According to DFT-r2SCAN, cubic AgNiSc2 (Fm-3m) has a dNN(Sc–Ag) of 2.85 Å and a dNN(Sc–Ni) of 2.85 Å.